1. Ir(111) surface with a 1/4 ML (2×2) oxygen overlayer in fcc hollow sites, surface Ir atom (bonded to H and 9 Ir, and to Si of the adsorbate; 1.1 Å below the adsorbate-free surface's top heavy atom; one of 2 alike) beside reacted SiH3 (split into Si (on Ir and O), OH (with O from the slab, with no bond to the surface) and 2 × H (on Ir)), adsorbed at an areal density of 0.98/nm²: r2SCAN on r2SCAN+rVV10 geometries (remark: other products may be lower) initial-state Bader charge of Ir (no core hole) -0.40 e, net Bader charge of the core-ionized iridium atom, core-hole charge included -0.52 e, full span of initial-state Ir 4f7/2 XPS shifts within the set of like atoms (highest − lowest) 0.19 eV
2. molybdenum (Mo) in Im-3m, iridium on the molybdenum sublattice at the γ_us configuration for (110) slip by 1/2[1-11]: r2SCAN QTAIM charge of Ir in the site adjacent to the fault plane -1.34 e, nearest-neighbor distance of Ir on the site nearest the fault plane 2.652 Å, net atomic charge of Ir from Bader analysis, far from the fault -1.39 e, d_NN(Ir) far from the fault 2.764 Å, defect relaxation volume away from the fault, in the bulk-like region -1.4 Å3